Computed values

AgCuAl (space group P3m1) | MS2 | average Fermi velocity: 9.360 10⁵ m/s